DFT results

formula	symmetry	case	functional	remark	result
bare W(110)	-	HfCl4 adsorbed on a full inhibitor layer of ethanethiol (bound by EtSH → C2H5S* + ½ H2; 6.1 per nm²), less one molecule per cell,, 1.48 nm² cell, gas at 10 Pa	transition-state theory on r²SCAN+rVV10	not checked against measurements; it binds more strongly between the inhibitors; rates may be too high at low temperature; with estimated vibrations	common logarithm of the fraction of sites occupied by the intact molecule at equilibrium at 250 °C, disregarding reactions -8.3
an isolated pair of neutral Cu and Cd atoms	-	lowest electronic state found	scalar-relativistic r²SCAN	-	gap from the lowest to the next electron configuration found with the atoms 1 Å apart 0.50 eV; gap from the lowest to the next electron configuration found with the atoms 1.1 Å apart 0.31 eV; gap from the lowest to the next electron configuration found with the atoms 1.2 Å apart 0.16 eV; gap from the lowest to the next electron configuration found with the atoms 1.3 Å apart 0.32 eV; gap from the lowest to the next electron configuration found with the atoms 1.4 Å apart 0.65 eV; gap from the lowest to the next electron configuration found with the atoms 1.5 Å apart 0.92 eV
water-induced Si–F bond scission in the SiH₂(SiH₃)–F cluster model of post-halogen-etch Si in aqueous media	-	extra explicit H2O: 3, medium: pure water, mechanism: associative	ωB97M-V/SMD//B3LYP-D4	this method missed its lab check; in ωB97M-V/SMD it lies below a neighboring minimum, so is no barrier from that side	ΔG‡ of TS2 (2 H transfers) measured from the separated reactants at 25 °C 62.1 kJ/mol; free energy of TS3 with respect to the isolated reactants at 25 °C for Si–F bond cleavage with 2 hydrogen transfers 64.5 kJ/mol
the gas-phase dissociation CoBr(CO)⁻ → Co(CO)⁻ + Br	-	-	ωB97M-V//ωB97X-D3(BJ)	not checked against measurements; unsure, as CCSD(T) disagrees; spin-contaminated	energy of dissociation at 0 K 5.15 eV
reaction Ru(CH2CHCHCH2)(PhEt)* + O* → Ru(CH2CHCHCH)(PhEt)* + OH* on Ru(10-15)	-	PhEt: ethylbenzene	RPBE//rev-vdW-DF2	this method puts whole depositions too far uphill	Δ_rE for separately adsorbed species -0.87 eV
surface-bound CH₃OH on silicon-terminated NiSi₂(111)	-	-	optB88-vdW//rev-vdW-DF2	the same calculation in rev-vdW-DF2 missed its lab check	adsorption energy E_ads (negative = bound) -0.49 eV; ΔE_f (vs. CH₄(g), H₂O(g), H₂(g)) 0.66 eV
diamond cubic Si	-	C_Si-Au_Si, charge 0, spin 1/2, about Cs symmetry, nucleus: Si with 3 Si at 2.34 to 2.40 Å and 1 Au at 2.47 Å, 3.75 Å from the atom with the most spin, mean of 2 alike	PBEsol on HSE06 geometries	-	spin density integrated over the atom's Voronoi cell 0.054 electrons
the gas-phase reaction Ga(iPr)Cl2 → GaHCl2 + propene	-	-	PBE0-D3(BJ)	-	absolute value of the TS imaginary frequency 866 1/cm; C···H separation in the TS structure for the bond undergoing scission 1.672 Å; Ga···C separation in the TS structure for the bond undergoing scission 2.084 Å; interatomic distance between gallium and hydrogen in the transition state, for the bond that forms 1.667 Å
ordered Hf₀.₅Zr₀.₅O₂	Pc, No. 7	Si_Hf defect, polar orthorhombic phase, Hf and Zr in alternate (001) planes, charge +1, spin 1/2, about C1 symmetry, nucleus: Zr with 7 O at 2.03 to 2.27 Å, 3.73 Å from the atom with the most spin	r²SCAN on HSE06 geometries	-	⁹¹Zr quadrupole coupling constant C_Q -28.2 MHz; spin density integrated over the atom's Voronoi cell -0.001 electrons
VSi₂	P6₂22, No. 180	-	RPBE + defect scattering theory	not checked against measurements; only the initial slope, as a whole at.% may add far less	off-stoichiometry residual resistivity coefficient per at.% V excess, for V atoms occupying Si sites at low defect concentration 57.2 μΩ·cm; residual resistivity per at.% excess Si in the dilute limit, with V vacancies as the compensating defect 98.5 μΩ·cm
amorphous InGaZnO4 of low density (5.24 g/cm³)	-	O atom (bonded to 1 In, 1 Ga and 1 Zn at 1.84 to 2.09 Å), defect-free, quenched sample 7	LAK on r²SCAN geometries	such values missed their lab check; a learned potential made the glass	oxygen-17 quadrupolar coupling C_Q 5.36 MHz
clean molybdenum (110) surface	-	ordered monolayer of the carboxylic acid C9H18O2 (R-COOH → RCOO* + ½ H2, R = octyl), areal density 4.77 nm⁻², 1-molecule supercell	BEEF-vdW on rev-vdW-DF2 geometries	this kind of calculation missed its lab check; such changes were mostly too negative; a carboxylate has bent over, and binds through its carbon too	work function difference (coated minus uncoated) -0.73 eV